At the r²SCAN+rVV10 level, a C atom (in C8H14HfNO; bonded to H, 2 C and Hf; one of 5 alike) of the adsorbed product of the step O-Hf(C5H5)(NMe2)2* + MeOH → O-Hf(C5H5)(NMe2)(OMe)* + HNMe2 (earlier: HfCp(NMe2)3 binds at O-H and loses NMe2 as HNMe2) on α-cristobalite SiO2(101) surface with 4.9 single silanol groups per nm² (surface concentration Γ = 0.61 nm⁻²) (remark: the product may have lower forms) shows a d_C-H of 1.08 angstrom, a d_C-C of 1.42 angstrom, a d_C-Hf of 2.49 angstrom and a height h above the top non-H atom of the adsorbate-free slab of 2.4 angstrom.

According to r²SCAN+rVV10, a C atom (bonded to H and 2 C) of intact adsorbed acetylacetone (enol) on Ru(0001), with a quarter layer of O in hcp hollows (2×2) (coverage 0.99 per nm²) has a d_C-H of 1.08 angstrom, a d_min(C–C) of 1.37 angstrom, a d_max(C–C) of 1.42 angstrom and a height h above the top non-H atom of the adsorbate-free slab of 3.2 angstrom.